DFT results

According to HSE06 hybrid DFT, interstitial C near the a-HfO2/a-InGaZn4O7 interface (0.4 Å into the amorphous HfO2 from interface 2, bonded to 3 O at charge +4, bonded to 2 O + 1 Zn at charge +2, Fermi level at the VBM of amorphous InGaZn4O7, against graphite) (remark: one site in one model; not converged with the cell's size; its depth differs with its charge; not checked against measurements) has a defect formation energy in charge state +4 of -9.47 eV. According to HSE06 hybrid DFT, an oxygen vacancy (V_O) in the vicinity of the β-Ga2O3(-201)/amorphous SiO2 interface (1.7 Å into the β-Ga2O3 from interface 2, at a site bonded to 3 Ga, Fermi level at the VBM of β-Ga2O3, against O2 molecules) (remark: one site in one model; not checked against measurements) has a defect formation energy in charge state 0 of 3.79 eV. At the RPBE//rev-vdW-DF2 level, NH2 adsorbed on Ir(111) precovered with 7.8 CO per nm² (1.03 nm² cell) (remark: the same calculation in rev-vdW-DF2 missed its lab check on clean surfaces; the layer rearranges into a higher form than its reference, and a lower one may exist) shows a formation energy (reference species: NH3(g), H2(g)) of 0.65 eV and a ΔΔE_ads vs. clean surface (positive = weaker binding) of 0.57 eV. At the DD-PBE0 level, O_i in a-In-Ga-Zn-O (In:Ga:Zn = 1:2:1) (at a site where it rests at charge 0 as a peroxide ion, with O bonded to In at 2.11 Å, Zn at 2.11 Å, and O bonded to Ga at 1.85 Å, In at 2.32 Å, Fermi level at the conduction band minimum, against ½O2) (remark: a learned potential made the glass; not checked against measurements, and a related check on crystals missed; a single hole may be bound too weakly; one site in one model) shows a formation energy in charge state -1 of -0.45 eV. According to rev-vdW-DF2, CHCHCCHC(ads) on CoSi2(110) with Co/Si termination (remark: this method missed its lab check) has a formation energy (reference species: CH4(g), H2(g)) of 5.43 eV. According to r2SCAN meta-GGA, an O vacancy near the interface of amorphous HfO2 on amorphous Al2O3 (0.1 Å into the amorphous Al2O3 from interface 1, at a site bonded to 1 Al + 2 Hf, Fermi level at the VBM of amorphous HfO2, against O2 molecules) (remark: one site in one model; not checked against measurements) has a defect formation energy in charge state 0 of 6.97 eV and a defect formation energy in charge state -1 of 11.04 eV. At the optB88-vdW//rev-vdW-DF2 level, SiHCl adsorbed on Si/Ti-terminated C54-TiSi2(131) (axes a < b < c) (remark: the same calculation in rev-vdW-DF2 missed its lab check) shows a ΔE_form with SiH4, HCl and H2 gases as the energy reference of -2.31 eV. At the HISS level, Al2O3/In0.5Ga0.5As(110) interface with a nearby oxygen vacancy (4.2 Å into the amorphous Al2O3 from interface 2, the lower (110) face of In0.5Ga0.5As against Al2O3, at a site bonded to 3 Al, Fermi level at the VBM of In0.5Ga0.5As, against O2 molecules) (remark: one site in one model; not checked against measurements) shows a defect formation energy in charge state +1 of 6.52 eV and a defect formation energy in charge state 0 of 6.96 eV. At the RPBE//rev-vdW-DF2 level, SiHCl2 adsorbed on Ni-terminated δ-Ni2Si(100) (axes b < a < c) precovered with 22.9 Ni per nm² (1.05 nm² cell) (remark: the same calculation in rev-vdW-DF2 missed its lab check on clean surfaces) shows a ΔE_form with HCl, SiH4 and H2 gases as the energy reference of -2.91 eV and a ΔΔE_ads vs. clean surface (positive = weaker binding) of -0.58 eV. According to RPBE//rev-vdW-DF2, SiH adsorbed on Si/Ti-terminated Ti5Si3(0001) (remark: the same calculation in rev-vdW-DF2 missed its lab check; the program warned about an electronic state) has a formation energy (reference species: SiH4(g), H2(g)) of -0.44 eV. According to HSE06 hybrid DFT, an O vacancy close to the o-Hf0.5Zr0.5O2(100)/a-Al2O3 heterointerface (3.4 Å into the amorphous Al2O3 from interface 1, at a site bonded to 3 Al, Fermi level at the VBM of orthorhombic Hf0.5Zr0.5O2, against O2 molecules) (remark: one site in one model; the defect moves or rebonds away from this site; a lower structure may be missing; not checked against measurements) has a defect formation energy in charge state +2 of -3.38 eV. At the r2SCAN meta-GGA level, H_i near the interfaces of HfO2 with a SiO2 interlayer on Si(110) (1.2 Å into the Si from interface 1, the upper (110) face of Si against SiO2, bonded to 1 O at charge +1, bonded to 1 Si at charge -1, Fermi level at the VBM of Si, against H2 molecules) (remark: one site in one model; not checked against measurements) shows a defect formation energy in charge state 0 of 0.99 eV.